Relaxed structures from a DFT study of the gas-phase oxidative addition CoCp(CO) + HBr → CoHCpBr(CO)

They can include metastable forms and fragments. Learned potentials proposed many of the starting structures.

A free molecule (1 Br, 6 C, 1 Co, 6 H and 1 O atoms, singlet), relaxed in ωB97X-D3(BJ):
15
pbc="F F F"
Co 0.206 -0.73 0.047
Br 1.442 -1.889 1.648
C 0.643 0.974 -1.046
H 1.249 0.974 -1.95
C -0.765 0.748 -0.979
H -1.428 0.585 -1.829
C -1.167 0.84 0.403
H -2.18 0.714 0.782
C -0.009 1.042 1.174
H 0.046 1.068 2.261
C 1.12 1.103 0.283
H 2.16 1.208 0.586
C -0.837 -2.146 -0.149
O -1.476 -3.072 -0.293
H 0.997 -1.418 -0.94
